GGA-PBEsol predicts that BaIr₄In₆ (space group #121) has a V/N of 22.1 Å^3/atom.